DFT results

Ga<sub>5</sub>NiMoTi (Pmm2) by r2SCAN => electronic density of states near the Fermi level (within about 0.2 eV) 0.617 states/eV per atom
Ga<sub>2</sub>InSe<sub>4</sub> (P-42m) by MS2 => electronic density of states near the Fermi level (within about 0.2 eV) 0.320 states/eV per atom
Fe5Pt4Ni (P4/mmm), -1.5% uniaxial strain along [001] by r2SCAN => electronic density of states near the Fermi level (within about 0.2 eV) 0.682 states/eV per atom, degree of spin polarisation around E<sub>F</sub> -60.87 %, largest local magnetic moment (spin contribution) 3.273 Bohr magnetons, σ (uniaxial, tension positive) -2.666 GPa
Au<sub>6</sub>LuY (Pmm2), [001] axis strained by +1.5%, remaining dimensions unchanged by r2SCAN-L => electronic density of states near the Fermi level (within about 0.2 eV) 0.331 states/eV per atom
GaNiMn<sub>2</sub>N (P4/mmm) by rSCAN => electronic density of states near the Fermi level (within about 0.2 eV) 0.569 states/eV per atom, degree of spin polarisation around E<sub>F</sub> 10.51 %, largest local magnetic moment (spin contribution) 2.381 Bohr magnetons
InMnNb<sub>6</sub> (Pm-3) by r2SCAN => electronic density of states near the Fermi level (within about 0.2 eV) 0.623 states/eV per atom, Hill shear modulus 73.40 GPa, E<sub>Hill</sub> 194.2 GPa, elastic modulus C<sub>11</sub> 347.2 GPa, elastic modulus C<sub>12</sub> 100.7 GPa, elastic modulus C<sub>44</sub> 51.15 GPa
AuMgSb (F-43m), +2% (001) biaxial strain by GW (G₀W₀@PBEsol) => electronic density of states near the Fermi level (within about 0.2 eV) 0.159 states/eV per atom, ⟨v<sub>F</sub>⟩ 6.718 10⁵ m/s
Sc5BiSe4 (Immm), +1% biaxial strain in the (001) plane by PBEsol => electronic density of states near the Fermi level (within about 0.2 eV) 0.549 states/eV per atom, strain energy E<sub>s</sub> 1.924 meV atom⁻¹, mean biaxial stress (tension positive) 1.416 GPa
TaRh3Co3Al (Amm2), +2.25% shear strain between [001] and [010] by TPSS => electronic density of states near the Fermi level (within about 0.2 eV) 0.874 states/eV per atom
Cu<sub>5</sub>Ir<sub>2</sub> (R-3m) by optPBE-vdW => electronic density of states near the Fermi level (within about 0.2 eV) 0.577 states/eV per atom
TiMoGe4 (F222) by LDA => electronic density of states near the Fermi level (within about 0.2 eV) 0.478 states/eV per atom
NiPd<sub>6</sub>Co<sub>2</sub> (Fmmm), -1.5% (001) biaxial strain by r2SCAN => electronic density of states near the Fermi level (within about 0.2 eV) 0.793 states/eV per atom, degree of spin polarisation around E<sub>F</sub> -62.11 %, largest local magnetic moment (spin contribution) 2.232 Bohr magnetons, strain energy E<sub>s</sub> 3.989 meV atom⁻¹, mean biaxial stress (tension positive) -3.140 GPa